Calculated properties

the second transition state in the aqueous oxidation of the Si-Si bond of SiH2(SiH3)-SiH3 (a cluster model of silicon) by H2O2, 4 further explicit waters, etchant at 1 mol/L, multistep oxidation; at this point: Si-O forms, Si-Si breaks and O-O breaks | ωB97M-V/SMD//B3LYP-D4 | Si-Si Wiberg bond order (bond to the leaving group) 0.81 | intrinsic atomic orbital charge on the central Si 0.15 e | intrinsic atomic orbital charge on the leaving Si 0.60 e | Si-O Wiberg bond order (forming bond) 0.12
the first transition state in the aqueous cleavage of the Si-Si bond of SiH(OSiH3)2-SiH3 (a cluster model of silicon's native oxide) by F⁻ with NH4⁺, 3 further explicit waters, etchant at 1 mol/L, its parts already together, associative path; at this point: Si-F forms | ωB97M-V/SMD//B3LYP-D4 | Si-Si Wiberg bond order (bond to the leaving group) 0.94 | intrinsic atomic orbital charge on the central Si 1.19 e | intrinsic atomic orbital charge on the leaving Si 0.35 e | Si-F Wiberg bond order (forming bond) 0.20
the first intermediate in the aqueous cleavage of the Si-Si bond of Si(SiH3)3-SiH3 (a cluster model of silicon) by water (helped by H3PO4), 3 further explicit waters, etchant at 1 mol/L, associative path; at this point: adduct | ωB97M-V/SMD//B3LYP-D4 | Si-Si Wiberg bond order (bond to the leaving group) 0.48 | intrinsic atomic orbital charge on the central Si 0.32 e | intrinsic atomic orbital charge on the leaving Si -0.02 e | Si-O Wiberg bond order (new bond) 0.45
first intermediate in the aqueous cleavage of the Si-Si bond of SiH3-SiH3 (a cluster model of silicon) by water, 6 further explicit waters, in pure water, associative path; at this point: adduct | ωB97M-V/SMD//B3LYP-D4 | Si-Si Wiberg bond order (bond to the leaving group) 0.97 | intrinsic atomic orbital charge on the central Si 0.52 e | intrinsic atomic orbital charge on the leaving Si 0.32 e | Si-O Wiberg bond order (new bond) 0.32